DFT results

HfVO4 (Cmmm), (010) surface, 9.9 Å film / GGA-PBEsol / surface energy σ 0.73 J m⁻²
PtAs₂(101̄1) surface (P3̄m1), 15.7 Å thin film / GGA-PBE / mean nearest-neighbour (NN) spacing 2.503 Å / geometric slab thickness excluding atomic radii 13.37 Å / closest atom–atom distance 2.482 Å
SnHgTi₂ (Pmmm) / GGA-PBEsol / density of states within about 0.4 eV of the Fermi energy 0.829 states/eV per atom / modulus of rigidity (Hill average) 53.49 GPa / aggregate Young's modulus Y (VRH) 139.4 GPa / ν_VRH 0.303
Sn₂CoMnLa₂ (P4̄m2) / r²SCAN / net magnetic moment μ 0.94 μB/atom
NiPdCoFe₃(010) surface (Amm2), 7.3 Å thin film / AM05 / work function φ 4.27 eV
A15 Nb3Ga (Pm-3n) / GGA-PBEsol / density of states within about 0.4 eV of the Fermi energy 1.252 states/eV per atom
BiSbSTe2, sheet / HSE06@PBE (remark: doubtful) / electron affinity (EA) 3.73 eV
cubic perovskite MoBaO₃ (Pm3̄m) / rSCAN / density of states within about 0.4 eV of the Fermi energy 0.389 states/eV per atom
PtHfS₂Se₂ (Imm2), Bi-for-Hf substitution, on 1 of 4 sublattice sites / GGA-PBE / length of lattice vector a 7.599 Å / b lattice parameter 7.476 Å / unit-cell edge length c 10.16 Å / mean dopant–neighbour distance over the 6 closest atoms 2.812 Å / relative variation of the volume per atom 3.874 %
Hg, slab model of the (001) surface, approx. thickness 8 Å, Zn instead of the outermost Hg / GGA-PBEsol (remark: doubtful) / density of states within about 0.2 eV of the Fermi energy 0.281 states/eV per atom
ReMo₃S₈ (Pmm2), vanadium-for-Mo substitution (site 1 of 3), on 1 of 6 sublattice sites / PBE+D3(BJ) / density of states within about 0.4 eV of the Fermi energy 0.246 states/eV per atom
ScYN₂ (C2/m) / GGA-PBEsol / closest atom–atom distance 2.244 Å